Calculated properties

A dilute As solute in VHfB4 (P6/mmm) was studied in PBEsol, where its heat of solution of As on Hf's site equals 3.39 eV, its heat of solution of As on Hf's site at saturation equals 3.79 eV and its change of volume by one atom of As on Hf's site equals 1.4 Å³.